{"compound": "β-Si₃N₄(0001) (clean surface)", "system": "etch step *Si + *NH2 + HBr(g) → *Si-Br + NH3(g) (HBr turning NH2 into NH3; once the site has reacted with 2 HBr), simulation box with 1.50 nm² in-plane area", "method": "r2SCAN+rVV10", "remark": "the surface is metastable, as it has a lower form", "Hirshfeld charge on the reacting Br atom at the transition state [e]": 0.21, "Hirshfeld charge on the reacting H atom at the transition state [e]": 0.09}